Simulation summary

- CH3/Ru(10-15) with 1.8 acac nm⁻² preadsorbed, 1.69 nm² cell, acac: acetylacetonate: rev-vdW-DF2 shortest bond from adsorbate C to surface Ru 2.16 Å, longest C-H bond length within the adsorbate 1.14 Å
- a-InGaZnO (In:Ga:Zn = 2:1:3), In atom (bonded to 5 O; to 6 O without the defect; 2.36 Å from the defect) at an O vacancy holding one H (charge -1; as H on metal; the missing O was bonded to 2 In and 2 Zn; nearest metals Zn at 1.8 Å, Zn at 1.9 Å, In at 2.4 Å, In at 3.1 Å and Zn at 3.5 Å): r²SCAN (remark: such values missed their lab check, which had only other elements; a learned potential made the glass; the structure isn't a minimum in HSE06; it may ionize in a larger cell; metals trap two of the electrons, and in HSE06 such forms are almost never as stable as charge +1; the sign means little, as η is near 1) quadrupole coupling C_Q of ¹¹⁵In 199 MHz, field-gradient asymmetry η 1
- trigonal NV2 in P-31m, solute Mg atoms, rich limits set by the pure elements or spontaneous vacancies, ignoring other compounds: RPBE on r2SCAN geometries (remark: not checked against measurements) equilibrium activation energy of diffusion as an interstitial, from its most stable site (V-rich) 5.95 eV, equilibrium activation energy of diffusion as an interstitial, from its most stable site (N-rich) 7.22 eV
- short-circuited Pt(111)/wurtzite Al0.67Sc0.33N(0001)/Pt(111) capacitor, 8 cation planes thick, ordered alloy with zigzag chains of the rarer cation, fcc Pt strained to fit the film, abrupt single-domain model, polarized from bottom to top, with one N moved from the film's outermost layer into the electrode at the bottom interface, one per 55 Å², neutral cell, planes counted from the interface that the polarization points away from: r2SCAN+rVV10 (remark: not checked against measurements; an electrode reconstructed) defect-induced band shift relative to the Fermi level in cation plane 7 -0.02 eV, defect-induced band shift relative to the Fermi level in cation plane 8 -0.01 eV
- fluorinated monoclinic HfO2(-111), with 18.3 F per nm², reaction HfH3* + F* + H2(g) → HfH4* + HF(g) at a top Hf atom (originally bonded to 6 F; already out on the surface, 6.3 Å from its lattice site), in a rebuilt form of the surface, 1.31 nm² cell: HSE06-D3(BJ)//r2SCAN+rVV10 (remark: not checked against measurements; includes a rearrangement of the surface; the last uptake includes an O atom's return to its site; the surface has many rebuilt forms, and lower ones may exist; the surface is metastable, as it has a lower form) reaction energy of the ligand's uptake 1.69 eV
- H-terminated Ge(111) (one H per surface Ge atom), etch step (*Ge)3GeCl + Cl2(g) → (*Ge)2GeCl2 + *GeCl (Cl2 breaking the Ge-Ge back bond), 1.25 nm² cell: HSE06-D3(BJ)//r2SCAN+rVV10 with a ωB97M-V cluster correction (remark: r2SCAN+rVV10 missed its lab check on barriers; a ligand bridges two atoms, which the equation doesn't show; a lower path may exist; other bonds change too) reverse barrier 1.58 eV
- monoclinic HfO2 in P21/c, Hf-site Si paired with an O vacancy (SiHf–VO), on the O site with 3 Hf neighbours at a mean 2.08 Å, net spin 1 μB at charge +1 and 0 μB at charge 0, in a metastable form at charge 0: r²SCAN (remark: one charge is never the lowest (negative U); this method missed its lab check) transition level above valence band (+1/0) 3.76 eV, transition level below conduction band (+1/0) 0.83 eV
- clean m-ZrO2 (001) surface, etch step *ZrF + HF(g) → *ZrF-F + H (on 1 O), where F is shared with Zr (HF splitting its H-F bond; once the site has reacted with 1 HF), 1.07 nm² cell: r2SCAN+rVV10 (remark: not checked against measurements; no saddle was found; the barrier from the intact adsorbed state is unknown; the surface is metastable, as it has a lower form) activation barrier (from the start of the path) 0.00 eV
- AlHF* dissociation to AlF* + H* on the (110) face of Al-terminated D0₂₃ (ZrAl3-type) ZrAl3: rev-vdW-DF2 (remark: this method missed its lab check) activation barrier from the adsorbed reactant 0.36 eV
- splitting of adsorbed SiClI into adsorbed SiCl and one iodine adatom on the silicon-terminated (210) face of HfSi (axis lengths b < c < a): r2SCAN+rVV10//rev-vdW-DF2 (remark: not checked against measurements) reaction energy (each species adsorbed separately) -0.15 eV
- amorphous Ga-Zn mixed oxide with a molar Ga-to-Zn ratio of 1:5, O atom (bonded to 1 Ga and 2 Zn; 3.18 Å from the defect) at an O vacancy holding one H (charge +1; as H on metal; the missing O was bonded to 4 Zn; nearest metals Zn at 1.9 Å, Zn at 2.0 Å, Zn at 2.0 Å, Zn at 2.4 Å and Zn at 3.1 Å): HSE06 on r2SCAN geometries (remark: such values missed their lab check; a learned potential made the glass) quadrupole coupling C_Q of ¹⁷O 4.89 MHz
- clean Pd(111) surface, C atom (bonded to 2 H, C and S) of intact adsorbed EtSH, coverage 0.95 per nm²: r2SCAN ΔSCF on r2SCAN+rVV10 geometries (remark: its lab check passed, but had no case like this) core-level C 1s binding energy (from the Fermi level, calibrated to one measured line) 284.98 eV
- CH3CH* → CH3C* + H* on Al/Ru-terminated RuAl(110): harmonic transition-state theory on rev-vdW-DF2 (remark: this method missed its lab check on barriers; the saddle is mainly another motion than the bond's breaking) log10 of the forward rate constant in s⁻¹ (200 °C) 12.0, log10 of the forward rate constant in s⁻¹ (300 °C) 12.3, log10 of the forward rate constant in s⁻¹ (400 °C) 12.6, log10 of the backward rate constant in s⁻¹ (300 °C, per site at unit coverages) 3.1
- AlN, Al-site K (KAl): HSE distance from the K atom to its nearest neighbour, N (charge 0) 2.30 Å, displacement of the K atom from the lattice site (charge 0) 0.16 Å
- HfH(NH)F* → Hf(NH)F* + H* on Hf/N-terminated HfN(100): RPBE//rev-vdW-DF2 activation barrier from the adsorbed reactant 1.07 eV
- α-cristobalite SiO2(101) with 4.9 single silanols per nm², reaction OH* + EtOH → OEt* + H2O (surface group's replacement), 1.63 nm² cell: RPBE//r2SCAN+rVV10 (remark: not checked against measurements) activation barrier (from the adsorbed state) 1.84 eV, transition-state energy (relative to the separated reactants) 1.47 eV, reverse barrier (from the adsorbed products) 1.70 eV
- Rh(C2H4)2* ⟶ Rh(C2H4)* + C2H4* on Al/Rh-terminated RhAl(110) with an Al(CH3) areal density of 4.0 per nm², 1.01 nm² cell: harmonic transition-state theory on RPBE//rev-vdW-DF2 (remark: the layer rearranges into a lower form than its reference) log10 of the backward rate constant in s⁻¹ (300 °C, per site at unit coverages) 3.2
- a-InGaZnO (In:Ga:Zn = 1:4:1), O atom (bonded to 1 In and 2 Ga; 3.60 Å from the defect) at interstitial H (charge +1; as a hydroxyl; nearest metals Zn at 2.4 Å, Ga at 2.6 Å, In at 2.7 Å, Ga at 2.9 Å and Ga at 3.3 Å): r²SCAN (remark: such values missed their lab check; a learned potential made the glass) quadrupole coupling C_Q of ¹⁷O 6.05 MHz, field-gradient asymmetry η 0.49
- reduced-density amorphous InGaZnO4 (ρ = 4.75 g cm⁻³), metal atom (of those within 4 Å) whose 1s level changes most at an O vacancy (charge +2): LAK ΔSCF on r2SCAN geometries (remark: not checked against measurements; a learned potential made the glass; without the cell's charged background, about 0.2 eV higher per unit of positive charge; some sites aren't minima in HSE06; some sites include a lasting rearrangement of the glass) core-level In 3d binding-energy shift (relative to its element's mean in the defect-free film, mean over 13 sites where that is In) 0.64 eV, core-level In 3d binding-energy shift (relative to its element's mean in the defect-free film, lowest of 13 sites where that is In) 0.02 eV, core-level In 3d binding-energy shift (relative to its element's mean in the defect-free film, highest of 13 sites where that is In) 1.13 eV, core-level In 3d binding-energy shift (relative to its element's mean in the defect-free film, mean over the 4 sites where it's bonded to 5 O) 0.65 eV
- Ti at the coincidence interface of Cu(111) with Mo(110), one solute atom per 1.11 nm², matched at 10:8 surface cells, rotated by 5.3°, Mo strained by 0.3% and -1.7%: RPBE (remark: not checked against measurements; an idealized interface, with no sites tried inside the Mo) segregation energy from a substitutional site in bulk Cu (negative if bound) (most stable site) -0.57 eV
- α-In2Se3-type Al2Se2Te monolayer ordered Se-Al-Te-Al-Se upward, relaxed from a polar start, fourfold metal below and sixfold above: PBEsol with spin-orbit coupling (remark: not checked against measurements; another form is lower than the polar one) valence band maximum relative to the vacuum above (at Γ) -5.168 eV, conduction band minimum relative to the vacuum above (at M) -4.964 eV
- β-Si3N4 (0001) with surface densities of 6.0 nm⁻² for NH2 and 6.0 nm⁻² for NH, Sb atom (in Cl2Sb; bonded to 2 Cl, and to N of the surface) of the adsorbed product of the step N-H* + SbCl3 → N-SbCl2* + HCl, coverage 0.67 per nm²: r2SCAN on r2SCAN+rVV10 geometries (remark: the product may have lower forms; less sure, as electrons probably drifted into a level that the hole pulls down) Bader charge of Sb (with the core hole, counting its charge) 1.79 e, adsorbate's gain of Bader electrons with the core hole (which overstates the charge transfer) 0.39
- corundum (Al2O3), Al-site Pt (PtAl), in its lowest form at each charge: HSE (remark: not checked against measurements) lowest principal value of the elastic dipole (positive if it expands the crystal) (charge +1, Fermi level at the valence band top) 8.0 eV, middle principal value of the elastic dipole (positive if it expands the crystal) (charge +1, Fermi level at the valence band top) 8.0 eV, highest principal value of the elastic dipole (positive if it expands the crystal) (charge +1, Fermi level at the valence band top) 15.0 eV
- transgranular (lattice) diffusion of Pd in fcc Rh: RPBE (remark: the same calculation in r2SCAN missed its lab check) energy of the substitutional Pd above the most stable state of Pd there 0.00 eV, energy of the pair of substitutional Pd and a vacancy on Rh sites above the most stable state of Pd there 1.59 eV
- interstitial H near the interface of ZrO2/SiO2 on Si(001), 6.5 Å into the Si from interface 1, the upper (001) face of Si against SiO2, bonded to 2 Si at charge +1, bonded to 1 Si at charge -1, Fermi level at the VBM of Si, against H2 molecules: HISS (remark: one site in one model; its depth differs with its charge; not checked against measurements) formation energy (charge -1) 2.80 eV
- the gas-phase protolysis SiH(CH3)2(OCH3) + CH3OH → SiH(CH3)(OCH3)2 + CH4: ωB97X-D3(BJ) Si-C distance (reacting bond in the first reactant) 1.87 Å, Si-C Mayer bond order (reacting bond in the first reactant) 1.11, Hirshfeld charge on the Si in the first reactant 0.41 e, H-O distance (reacting bond in the second reactant) 0.96 Å, H-O Mayer bond order (reacting bond in the second reactant) 0.98
- Ho:HfO2 in the antipolar Pbca phase, 6.25 cation% Ho, with compensating V_O on 1.56% of O sites, stress-free, one quasi-random Hf30Ho2O63 cell: GGA-PBEsol (remark: not checked against measurements) energy relative to the polar Pca21 phase -11.0 meV per formula unit
- interstitial hydrogen beneath the stepped Ir(211) surface, the most weakly bound atom of an adsorbed layer of 15.1 H atoms/nm² (11 per cell), with the others left on the surface, most stable site 2.15 to 4.3 Å deep: rev-vdW-DF2 (remark: this method missed its lab check on pure metals) energy relative to H on the surface 1.48 eV
- tetragonal rutile O2Sn, O-site S (SO), net spin 0 μB at charge +6 and 1 μB at charge +5, in a metastable form at charge +5: HSE (remark: it has rearranged away from the named sites; one charge is never the lowest (negative U); the same atoms are lower as another defect; an unsure charge correction; one vibration describes it poorly; from an extrapolated curve; such values missed their lab check) Huang Rhys factor (charge +5, from the geometry of charge +6) 86
- fluorinated (111) facet of bixbyite In2O3 carrying 3.4 F per square nanometre, ligand transfer F* + Al(CH3)3 → CH3* + AlF(CH3)2, which hands CH3 to a top In atom (originally bonded to 3 O and 3 F; already with 2 CH3 in place of as many F; already 2.7 Å from its original site), 1.78 nm² cell: HSE06-D3(BJ)//r2SCAN+rVV10 (remark: r2SCAN+rVV10 missed its lab check on barriers; a higher saddle may lie on the way; other bonds change too; the reagent may bind far more strongly at the surface's O) overall barrier (largest rise from any state to a later one, desorption included) 2.85 eV
- hexagonal NTa in P-6m2, V_N–Ar complex, Ar next to 6 Ta and 8 N: r²SCAN vibrational energy ħω of Ar in the fixed host (lowest of three modes) 46 meV, vibrational energy ħω of Ar in the fixed host (middle of three modes) 46 meV, vibrational energy ħω of Ar in the fixed host (highest of three modes) 49 meV
- CuI in F-43m, in shear on (111) along [11-2], other stresses relaxed: GGA-PBEsol true shear stress (at 42% shear strain) 2.36 GPa, true shear stress (at 45.5% shear strain) 2.41 GPa, true shear stress (at 49% shear strain) 2.47 GPa, true shear stress (at 52.5% shear strain) 2.49 GPa, true shear stress (at 53.4% shear strain) 2.48 GPa, true shear stress (at 54.2% shear strain) 2.38 GPa